At the LDA level, cubic tripotassium antimonide (Fm-3m) (at a pressure of 2 GPa) (remark: doubtful) shows a hole mass (harmonic mean over directions) of 0.807 m_e. According to PBE, pyrite-type HInO$_{2}$ (remark: doubtful) has a hole mass (harmonic mean over directions) of 1.758 m_e. At the r²SCAN level, BBe$_{2}$F$_{2}$KO$_{3}$ (R32) (at a pressure of 20 GPa) shows a hole mass (harmonic mean over directions) of 2.136 m_e. According to PBEsol, Ba$_{2}$HfO$_{6}$Pb (P4/mmm) (remark: doubtful) has a hole mass (harmonic mean over directions) of 1.170 m_e. At the PBE level, Hf$_{2}$O$_{8}$SiSn (I-4m2) (uniaxial strain ∥ [110]: +2.4%) (remark: doubtful) shows a hole mass (harmonic mean over directions) of 3.885 m_e. At the PBE level, Ag$_{2}$F$_{6}$LiSc (Fm-3m) (at a pressure of 6 GPa) (remark: doubtful) shows a hole mass (harmonic mean over directions) of 2.621 m_e. According to PBEsol, NbO$_{5}$Ta (P2/m) ([010], [100] shear strain component = +2.25%) (remark: doubtful) has a hole mass (harmonic mean over directions) of 2.023 m_e. At the LDA level, AlLa$_{2}$LuO$_{6}$ (C2/m) (uniaxial strain ∥ [001]: -0.8%) shows a hole mass (harmonic mean over directions) of 1.355 m_e, an energy relative to the unstrained cell of 0.709 meV/atom and a uniaxial stress, positive in tension of -2.166 GPa. According to rev-vdW-DF2, F$_{2}$OSn$_{2}$ (C2/m) (uniaxial strain ∥ [001]: -0.75%) (remark: doubtful: the k-points may have missed a band edge, or a crossing of bands) has a hole mass (harmonic mean over directions) of 0.878 m_e. At the LDA level, ordered In$_{0.25}$Al$_{0.75}$Sb (Pm) (at a pressure of 0.5 GPa) shows a hole mass (harmonic mean over directions) of 0.153 m_e. At the PBEsol level, GeN$_{4}$Si$_{2}$ (Pm) (biaxial ε$_{∥}$ = +0.75%, (100) plane) shows a hole mass (harmonic mean over directions) of 1.150 m_e. According to PBEsol, Sn2ScTaO6 (P4/mmm) (remark: doubtful) has a hole mass (harmonic mean over directions) of 0.414 m_e. As measured, unstrained TiO2 (anatase, I41/amd) has a hole mass of 0.8 m_e (298 K). According to RPBE, titanium(IV) oxide (Fm-3m) (same cell size and shape as ZrO$_{2}$) has a hole mass (harmonic mean over directions) of 0.569 m_e. According to PBE, InO$_{3}$Sc (C2/m) (biaxial ε$_{∥}$ = +3%, (010) plane) (remark: doubtful) has a hole mass (harmonic mean over directions) of 2.815 m_e and an energy relative to the unstrained cell of 18.69 meV/atom. At the WC level, ordered Na$_{0.6}$Li$_{0.4}$Cl (C2/m) (remark: doubtful) shows a hole mass (harmonic mean over directions) of 1.404 m_e. At the PBEsol level, zirconium(IV) oxide (P4$_{2}$/nmc) (at a pressure of 5 GPa) (remark: doubtful) shows a hole mass (harmonic mean over directions) of 1.150 m_e. According to TPSS, Cd₆SeSTe₄ (P3) has a hole mass (harmonic mean over directions) of 0.215 m_e. According to PBE, Hf2IrAgSn2 (R3m) (+1.6% uniaxial strain along [1-100], other dimensions held) has a hole mass (harmonic mean over directions) of 0.399 m_e. At the PBE level, alpha-LiNOSi (uniaxial strain ∥ [010]: -3.6%) shows a hole mass (harmonic mean over directions) of 2.319 m_e, an energy relative to the unstrained cell of 6.536 meV/atom and a uniaxial stress, positive in tension of -5.870 GPa. According to PBEsol, AlInN$_{4}$Y$_{2}$ (P3m1) (remark: doubtful) has a hole mass (harmonic mean over directions) of 0.439 m_e. At the PBEsol level, ordered Mg$_{0.125}$Zn$_{0.875}$Te (Pm) (uniaxial strain ∥ [100]: +0.8%) shows a hole mass (harmonic mean over directions) of 0.235 m_e, an energy relative to the unstrained cell of 0.306 meV/atom and a uniaxial stress, positive in tension of 0.467 GPa. At the PBEsol level, CdMgO$_{6}$Sn$_{2}$ (R3) (biaxial ε$_{∥}$ = +2%, (0001) plane) (remark: doubtful) shows a hole mass (harmonic mean over directions) of 2.220 m_e. According to GLLB-SC, SiGe3O8 (Immm) (-2% biaxial strain in the (001) plane) has a hole mass (harmonic mean over directions) of 1.641 m_e. According to GLLB-SC, Hf3Si3N8 (Imm2) has a hole mass (harmonic mean over directions) of 2.063 m_e. At the LDA level, Be$_{2}$HgS$_{3}$ (P6$_{3}$mc) shows a hole mass (harmonic mean over directions) of 0.517 m_e. At the GLLB-SC level, BrKO$_{3}$ (R3m) shows a hole mass (harmonic mean over directions) of 1.688 m_e. At the LDA level, Rb3TaNb2O9 (Cm) shows a hole mass (harmonic mean over directions) of 1.758 m_e. At the PBE level, a two-dimensional crystal of tungsten(IV) sulfide (under an in-plane biaxial strain of -0.5%) shows a hole mass (harmonic mean over directions) of 0.416 m_e, an energy relative to the unstrained cell of 0.852 meV/atom and a mean in-plane stress, positive in tension of -0.922 N/m. At the PBE level, BGaP$_{2}$ (R3m) shows a hole mass (harmonic mean over directions) of 0.261 m_e, a shear modulus (Hill average) of 77.93 GPa, a Young's modulus (Hill average) of 186.6 GPa, an elastic constant C11 of 199.1 GPa and an elastic constant C12 of 46.55 GPa. According to r2SCAN+D3(BJ), Hg3SO6 (P3121) (+1.2% biaxial strain in the (0001) plane) has a hole mass (harmonic mean over directions) of 1.691 m_e, an energy relative to the unstrained cell of 2.121 meV/atom and a mean in-plane stress, positive in tension of 2.066 GPa. According to vdW-DF-cx, spinel Y2CdS4 (Fd-3m) (+1% biaxial strain in the (001) plane) has a hole mass (harmonic mean over directions) of 0.581 m_e. At the rev-vdW-DF2 level, Ga$_{2}$IP (R3m) shows a hole mass (harmonic mean over directions) of 0.388 m_e.